Calculated properties

We ran optB88-vdW on Ge$_{2}$MoNi$_{3}$Si$_{2}$ (No. 6) (remark: doubtful: it includes the strain energy of another functional's geometry) and found that its formation energy per atom is -0.20 eV atom⁻¹.
When Hf$_{3}$N$_{8}$Si$_{3}$ (No. 174) is calculated with PET-OMat-S (machine-learned potential), the formation energy per atom is -1.20 eV atom⁻¹.